Within r²SCAN, orthorhombic N2 Nd1 Y1 (Pna21) is found to have a shear modulus of 39 GPa and an elastic modulus (E) of 107 GPa.